First-principles data

r2SCAN gives nickel on the copper site (Ni(Cu)) (site 2 of 2) in rhombohedral Cu2Ag2Co3 (R3m) (Ni doping level: 12.5%) an a-axis length of 2.636 angstrom, a lattice parameter c of 45.31 angstrom, an average distance from the dopant site to its 12 nearest neighbors of 2.622 angstrom and a per-atom volume change ΔV/V_0 of -0.312 %.
vdW-DF-cx predicts that a neutral C interstitial in La6PtSe3S2 (P-1) (36-atom cell) has an electronic density of states near the Fermi level (within about 0.4 eV) of 0.560 states/eV per atom.
MACE-MPA-0 (machine-learned potential) predicts that a hexagonal GaMg3(11-20) slab (P-6m2) (7.9 Å thick) has a surface energy of 0.7 J m-2.
rMS-RPBEl gives a tetragonal Fe8Si(101) slab (I4/mmm) (9.3 Å thick) (remark: doubtful: it includes the strain energy of another functional's geometry) a surface energy of 1.7 J m-2.
PBEsol predicts that the (001) surface of V3Ru (Cmcm) (8.4 Å film) has a surface energy of 3.1 J m-2.
HSE06 predicts that monoclinic Al5Co2RhRu2 (Pm) has a theoretical E_gap of 0.0 eV.
HSE06 predicts that a monoclinic In4CuAg2(001) slab (C2/m) (10.5 Å thick) has a theoretical E_gap of 0.0 eV.
r2SCAN predicts that a monoclinic ZrHf3C2N2(010) slab (C2/m) (6.5 Å thick) has an E_vac − E_F of 3.3 eV.
r2SCAN gives the (0001) surface of MoPd2 (R-3m) (6.7 Å film) a surface energy of 1.2 J m-2.
rVV10 gives monoclinic TaZr2Se5Te (Cm) a formation energy of -1.0 eV per atom.
EV93 predicts that phosphorus on the oxygen site (P(O)) (4-fold site) in trigonal CrRbS2O8 (P-3) (1/24 substitution) (remark: doubtful: the run may have ended in a false, metastable or unconverged electronic or spin state) has a net spin magnetization integrated over the cell of 10 Bohr magnetons.
r2SCAN predicts that an orthorhombic Rh6VMg5(010) slab (Cmmm) (12.9 Å thick) has an average nearest-neighbour interatomic distance of 2.571 angstrom, a slab thickness between the outermost nuclei of 11.24 angstrom and a minimum nearest-neighbour distance of 2.427 angstrom.
r2SCAN predicts that the (010) surface of Fe5Ni6Cu (Cmmm) (15.8 Å film) has a magnetic moment of 1.6 μ_B/atom.
r2SCAN gives palladium on the gold site (Pd(Au)) (next to 2 Al, 7 Au and 1 Sr) in triclinic Al2Au10Sr (P-1) (1/20 substitution) an energy of substitution of -0.4 eV.
PET-OMat-S (machine-learned potential) gives tetragonal TaTi8 (I4/mmm) a mean atomic volume of 17 Å^3/atom.
PBEsol gives a tetragonal Tl2SeCl2Br4(101) slab (I4/m) (17.4 Å thick) an average nearest-neighbour interatomic distance of 2.657 angstrom, a slab thickness between the outermost nuclei of 14.82 angstrom and a minimum nearest-neighbour distance of 2.375 angstrom.
r2SCAN+rVV10 predicts that a neutral cobalt-site vacancy (V(Co)) in cubic CoIn2O4 (cobalt indate) (Fd-3m) (28-atom simulation cell, with respect to the elemental phases) (remark: doubtful: it includes the strain energy of another functional's geometry) has a formation energy E_f of 3.9 eV.
MACE-MPA-0 (machine-learned potential) gives copper on the aluminum site (Cu(Al)) in trigonal AlCo2Si2 (P-3m1) (1/6 substitution) an energy of substitution of 1.2 eV.
HSE06 predicts that an orthorhombic CoVGe(010) slab (Pnma) (7.3 Å thick) (remark: doubtful: it includes the strain energy of another functional's geometry) has a surface energy of 2.5 J m-2.
HSE06 predicts that a (100)-oriented film of InAg5Au4 (roughly 7 angstroms thick, using the ordered phase's crystallographic axes, outermost silver atoms replaced by copper) (remark: doubtful) has an electronic density of states near the Fermi level (within about 0.2 eV) of 0.222 states/eV per atom.
HSEsol predicts that CuAgP2Se2 (Pmc21) has a theoretical E_gap of 0.0 eV.
r2SCAN+D3(BJ) predicts that monoclinic Ga5InTeSeS4 (Cm) has a formation energy of -0.7 eV per atom.
HSE06 gives a hexagonal Sc4C2SbTe(11-20) slab (P-6m2) (6.9 Å thick) (remark: doubtful: it includes the strain energy of another functional's geometry) a surface energy of 1.1 J m-2.
WC predicts that W substituting for V in HfV6Ge6 (P6/mmm) (1 in 18) (remark: doubtful: it includes the strain energy of another functional's geometry) has an energy of substitution of 1.0 eV.